CuSc2Te2F4 (#14) / r²SCAN+rVV10 / E_form: -2.78 eV/atom
Ba3MgO4 (#47) / r2SCAN meta-GGA / net magnetization: 0.00 μB/atom